{"compound": "cubic BN", "system": "hydrogen-vacancy pair (Hᵢ–V_B), charge 0, spin 1, about C3v symmetry, nucleus: B with 4 N at 1.51 to 1.58 Å, 1.51 Å from the atom with the most spin, mean of 3 alike", "method": "PBEsol on HSE06 geometries", "isotropic ¹¹B hyperfine coupling constant [MHz]": -5.85, "axial part b of the boron-11 hyperfine tensor (where A∥ = a + 2b) [MHz]": 0.92, "¹¹B quadrupolar coupling constant CQ [MHz]": -0.46, "Voronoi atomic spin population ρ [electrons]": -0.002}